Calculated properties

crystal	symmetry	theory	ΔH_f [eV/atom]
GaAl3As4	R3m	r2SCAN	-0.58